DFT results

Within r2SCAN, Li2ScNpO6 (R3) is found to have an atomic volume of 11 Å³/atom. BrClINbO (C2, No. 5) was studied in r2SCAN+rVV10, where its atomic volume equals 27 Å³/atom.